First-principles data

We ran ωB97X-D3(BJ) on the gas-phase abstraction Pt(MeCp)(CH3)3 + NH2 → Pt(MeCp)(CH2)(CH3)2 + NH3 and found that its r(C–H) of the reacting bond in the first reactant is 1.10 angstrom, its Mayer bond order in reactant 1 of the C–H bond involved in the reaction is 0.96, its Hirshfeld charge of Pt in the first reactant is 0.49 e and its Hirshfeld charge of the reaction-site C atom in the first reactant is -0.22 e.
We ran ωB97X-D3(BJ) on the gas-phase abstraction Ru(CH3)Cp(CO)2 + H → Ru(CH2)Cp(CO)2 + H2 and found that its r(C–H) of the reacting bond in the first reactant is 1.10 angstrom, its Mayer bond order in reactant 1 of the C–H bond involved in the reaction is 0.96, its Hirshfeld charge of Ru in the first reactant is 0.33 e and its Hirshfeld charge of the reaction-site C atom in the first reactant is -0.25 e.
When the transition state of the gas-phase abstraction Ir(acac)(CO)2 + OH → Ir(CH3C(O)CHC(CH2)O)(CO)2 + H2O (doublet path; acac: acetylacetonate) is calculated with ωB97X-D3(BJ), the breaking C–H bond length is 1.22 angstrom, the Mayer bond order for the C-H bond being cleaved is 0.67, the O···H separation in the nascent bond is 1.31 angstrom and the Mayer bond order (MBO) of the O–H bond being formed is 0.38.
We ran ωB97X-D3(BJ) on the gas-phase abstraction Ru(chd)(CO)3 + OH → Ru(cyclo[CH2CHCHCHCHCH])(CO)3 + H2O (chd: 1,3-cyclohexadiene) and found that its r(C–H) of the reacting bond in the first reactant is 1.10 angstrom, its Mayer bond order in reactant 1 of the C–H bond involved in the reaction is 0.94, its Hirshfeld charge of Ru in the first reactant is 0.28 e and its Hirshfeld charge of the reaction-site C atom in the first reactant is -0.08 e.